1. Ba2Ca2Hg2AsPBi2 (Cm): r²SCAN (remark: doubtful: the result may have an error that comes from the set-up or the analysis) average distance from the Hg site to its first coordination shell 2.943 Å
2. Ca2Hg3Cu2 (C2/m): r²SCAN average distance from the Hg site to its first coordination shell 3.054 Å
3. HgCuO (P21/m): r²SCAN average distance from the Hg site to its first coordination shell 2.814 Å
4. Pb4Hg4Se2Te3S3 (Pm): GGA-PBEsol (remark: doubtful: the result may have an error that comes from the set-up or the analysis) average distance from the Hg site to its first coordination shell 2.963 Å